Within r²SCAN, a pair made of substitutional C on the O site and substitutional F on the O site in bixbyite In2O3 (defect charge of +1) (remark: such values missed their lab check, which had only other elements) is found to have an initial-state In 3d BE shift vs. pristine bulk (one atom, 1.8 Å from defect center) of 0.33 eV, an initial-state In 3d BE shift vs. pristine bulk (one atom, 1.9 Å from defect center) of 0.18 eV, an initial-state In 3d BE shift vs. pristine bulk (one atom, 2.5 Å from defect center) of 0.42 eV, an initial-state In 3d BE shift vs. pristine bulk (one atom, 3.4 Å from defect center) of 0.47 eV, an initial-state In 3d BE shift vs. pristine bulk (one atom at 3.6 Å from the defect center, lower-valued of 2 distinct environments there) of 0.21 eV and an initial-state In 3d core-level shift (CLS, binding-energy scale) from pristine bulk for one atom in the shell 3.6 Å from the defect center, higher in value of the shell's 2 site classes of 0.59 eV.